Simulation summary

Cr2Rh3Cu intermetallic (P4/mmm, #123) by SevenNet-0 (machine-learned potential) (remark: without LO-TO splitting) → highest optical phonon frequency at Γ 271 cm⁻¹
cubic Laves phase Cr2Ti, -1.2% axial strain in the [111] direction by DFT (PBEsol) → strain energy per atom 1.344 meV/atom, σ (uniaxial, tension positive) -2.680 GPa
Ag4CuNiSn2 (Pm), +0.5% uniaxial strain along [100] by DFT (r2SCAN) → calculated band-gap energy 0.00 eV
Nb2Mo5 intermetallic (C2/m, #12) by DFT (r2SCAN) → incompressibility 244 GPa